First-principles data

r2SCAN gives an In atom (bonded to 4 O; to 5 O without the defect; 2.52 Å from the defect) at an O vacancy (charge +2; the missing O was bonded to 3 In and 1 Ga; nearest metals In at 2.3 Å, Ga at 2.4 Å, In at 2.5 Å, In at 3.2 Å and Ga at 3.5 Å) in amorphous oxide of In and Ga in the atomic ratio 2:1 (remark: not checked against measurements; a learned potential made the glass; without the cell's charged background, about 0.2 eV higher per unit of positive charge; with the core hole its sign may differ) a ΔE<sub>B</sub>(In 1s, initial state) with respect to the pristine-film In average of 0.45 eV and an initial-state contribution to the In 1s binding energy shift, referenced to the same atom with no defect present of 0.30 eV.